[HSE06] Bi2FeO6 in P321: calculated energy band gap = 0.00 eV
[r2SCAN] ordered Cs1.5Na0.5ZnF4 in P-3m1: calculated energy band gap = 5.82 eV
[HSE06] LiAl2SbO6 in R3: calculated energy band gap = 5.11 eV
[HSE06] RbInAs2O7 in P-1: calculated energy band gap = 4.81 eV